Q: What does DFT (PBEsol) give for CuScY2 in P4mm, No. 99?
A: The B0 is 56 GPa.

Q: What does DFT (PBEsol) give for Mo2Nb3TiC3 in P3m1, No. 156?
A: The atomic volume is 13.1 A^3/atom.

Task: estimate the TPSS result for Fe4RuV in F-43m, No. 216 (remark: doubtful: it includes the strain energy of another functional's geometry).
Answer: enthalpy of formation 0.06 eV/atom

Q: What does r2SCAN meta-GGA give for VTa3Nb2C3 in P3m1 (remark: doubtful)?
A: The mean density of states in a window of roughly ±0.2 eV centred on EF is 0.292 states/eV per atom.

Q: What does HSE06 hybrid DFT give for W2IrRh in Pmm2?
A: The B0 is 352 GPa.

Q: What does DFT-LDA give for AlCuZn2 in P63/mmc?
A: The mean density of states in a window of roughly ±0.2 eV centred on EF is 0.312 states/eV per atom.

Q: What does r2SCAN meta-GGA give for L12 GaFe3 (remark: without LO-TO splitting)?
A: The highest-frequency Γ mode without LO–TO splitting is 309 cm^-1.

Task: estimate the DFT (PBEsol) result for Nb2MoHfGe2 in I4mm, No. 107.
Answer: min. optical phonon freq. at Γ (imag. as negative) 79.82 cm^-1